Calculations on Ca3LaAl8 (R3m) with r²SCAN yield a plasma frequency of 4.17 eV, a square root of the mean-square Fermi velocity of 5.96 ×10⁵ m/s, a figure of merit ρ0λ of 17.4 ×10⁻¹⁶ Ω m², a ħω_p,min of 3.83 eV, an ωp,max of 4.33 eV and a resistivity × MFP along the best axis of 16.2 ×10⁻¹⁶ Ω m². With r²SCAN, we obtain for Ba2AgGa4Al3 (P-4m2) a G-modulus of 31.4 GPa, a Young's modulus of 79.2 GPa, a Poisson's ratio σ of 0.26, a density ρ of 5.39 g/cm^3, an incompressibility K of 55.0 GPa and a universal anisotropy index (5G_V/GR + KV/KR − 6) of 0.20. With r²SCAN, we obtain for MnNiPdAl (I-4m2) a real part of the dielectric function at 633 nm of -2.0 and an imaginary permittivity ε″ at 633 nm of 12. Calculations on Ba2TiTaO6 (Immm) with r2SCAN+U yield a mean Bader effective charge QB of Ba of 1.58 e, a mean Bader effective charge QB of Ti of 2.09 e, a mean Bader effective charge QB of Ta of 2.94 e and a mean Bader effective charge QB of O of -1.36 e. With r²SCAN, we obtain for Ba3Ag2Al7 (R-3m) a calculated E_gap of 0.00 eV. With HSE, we obtain for Li3Ca2TaSe6 (C2/m) a calculated min. direct gap of 1.88 eV, a calculated band gap including spin-orbit coupling of 1.42 eV and a calculated Eg^dir (with SOC) of 1.66 eV. With r2SCAN+rVV10, we obtain for C9H11BrN2O3 (P-1) an elastic constant C24 of -1.3 GPa, an elastic constant C25 of -0.6 GPa, an elastic constant C26 of 1.6 GPa, an elastic constant C34 of -0.8 GPa, an elastic constant C35 of 0.0 GPa and an elastic constant C36 of 1.4 GPa. Calculations on Y3Mg3PtGa2 (P-62m) with r²SCAN yield a per-atom electron population of the occupied Y(4d) states of 2.2, an EF-referenced center of mass of the occupied Y 4d partial DOS of -1.59 eV, a per-atom electron population of the occupied Pt(5d) states of 9.3, an EF-referenced center of mass of the occupied Pt 5d partial DOS of -3.23 eV, a per-atom electron population of the occupied Ga(4s) states of 1.3 and an EF-referenced center of mass of the occupied Ga 4s partial DOS of -6.07 eV. With r²SCAN, we obtain for Ba2SrCu2 (P4/mbm) a distance between nearest copper atoms of 2.49 Å, a closest Ba–Cu contact distance of 3.39 Å and a closest Sr–Cu contact distance of 3.53 Å. Calculations on C15H14N2O2 (Pc) with r2SCAN+rVV10 yield an E above hull of 197 meV atom⁻¹, a cohesive energy per atom of 5.09 eV per atom and a density ρ of 1.40 g/cm^3. With r2SCAN+rVV10, we obtain for C6H16Cl4N4Pt (P21/c) an effective mass of electrons along the crystallographic b axis of 9.0 mₑ, an electron effective mass at 14° from the c axis of 9.9 mₑ and an effective mass of conduction electrons along a direction inclined 14° to the reciprocal lattice vector a* of 28 mₑ. With r²SCAN, we obtain for Sr4Sn4O11 (Pm) an elastic constant C46 of 1.8 GPa.